Simulation summary

HSE06 run on interstitial O in amorphous In-Ga oxide (In:Ga = 1:2), at a site where it rests at charge 0 as a peroxide ion, with O bonded to Ga at 1.95 Å, In at 2.25 Å, and O bonded to Ga at 1.97 Å, In at 2.30 Å (remark: a learned potential made the glass; not checked against measurements, and a related check on crystals missed; a single hole may be bound too weakly; one site in one model; includes a lasting rearrangement of the glass; a lower form of another sort isn't counted) finished: effective correlation energy U = -0.97 eV